| Compound | System | Method | Strain energy [meV/atom] | Stress along the uniaxial loading direction (positive for tension) [GPa] |
|---|---|---|---|---|
| tetragonal ZrO$_2$ | uniaxial strain ε = +2.4% along [110] | LDA | 8.810 | 10.86 |